Task: estimate the rVV10 result for Sn incorporated on the Bi sublattice (site 1 of 2) in rhombohedral GeBi2Te4 (R3m) (under -1.5% of biaxial strain in the (0001) plane (on the ordered crystal's own axes), 1 in 8) (remark: doubtful: the k-points may have missed a band edge, or a crossing of bands).
Answer: calculated largest spacing between adjacent energy levels near the Fermi level 0.269 eV
Measurements on undoped GeBi2Te4 (R-3m) find a band gap of 0.18 eV.

Task: estimate the PET-OMAD-S (machine-learned potential) result for a neutral vacant Ta site in hexagonal TaWSe4 (P-6m2) (24-atom cell, from the pure elements) (remark: doubtful: it includes the strain energy of another functional's geometry).
Answer: formation enthalpy 4.30 eV